Simulation summary

GGA-PBEsol gives a (001) slab of HfPd2Au6 [C2/m] (12.3 Å film) a work function of 4.93 eV. r²SCAN gives a (100) slab of Y8RuCu2 [C2/m] (8.1 Å film) a work function of 3.03 eV.